DFT results

compound	symmetry	system	functional	electron affinity [eV]
Na2ThAg2Se4	C2/m	(001) surface, 6.9 Å film	HISS	2.2
SrTcO$_3$	-	film, in (110) orientation,, approximately 10 Å thick, indexed in the unit cell of the ordered structure	DFT-HSE06	2.8
Ag$_4$SbSe$_4$	C2/m	(110) slab, 7.4 Å slab	DFT-r2SCAN	5.5
hexagonal LiIO$_3$	-	(10$\bar{1}$0) slab, 9.4 Å slab	SCAN	2.6
NbS2F2	P-1	sheet, 2 layers	r2SCAN+D3(BJ)-ATM+SOC	3.8
In2Al3N5	C2	(100) surface, 14.6 Å film	N12	3.2
diamond cubic Si	Fd$\bar{3}$m	(311) slab, H-terminated 13.1 Å slab	HISS	3.5
Ba2Zn2O2SeTe	P3m1	(11-20) surface, 4.2 Å film	DFT-PBEsol	1.8
InGa$_4$Sb$_5$	Imm2	(100) slab, 8.8 Å slab	BEEF-vdW	4.2
Ga2SnTe	I-42d	(110) surface, 13.1 Å film	DFT-PBEsol	4.1
Rb2KCoH6	Fm-3m	(110) surface, 11.7 Å film	r2SCAN+rVV10	1.3
Sr$_5$N$_2$S$_2$	C2/m	(010) slab, 9.7 Å slab	DFT-PBEsol	2.3
Ge4S2SeTe	R3m	(11-20) surface, 7.8 Å film	DFT-PBEsol	4.1
arsenopyrite-type FeAsTe	-	(100) slab, 11.2 Å slab	EV93	4.2
In$_2$SiS$_3$	P$\bar{1}$	2D sheet, 1-layer slab	MS0	2.6
Rb$_5$H$_3$Cl$_2$	C2/m	(100) slab, 6.2 Å slab	DFT-r2SCAN	1.0